First-principles data

α-cristobalite SiO2(101) with a single-silanol density of 4.9 nm⁻², band of the O-H stretch of weakly hydrogen-bonded OH bonded to Si (one mode per cell) at the reacting site before the step Si-O-H* + HfCl4 → Si-O-HfCl3* + HCl (earlier: SiCl4 binds at O-H and loses Cl as HCl, then H2O replaces the grafted group's Cl with OH, releasing HCl (three times)), computational cell 1.6 nm² in area by rev-vdW-DF2 -> mean length of the bonds involved in the stretch 0.977 Å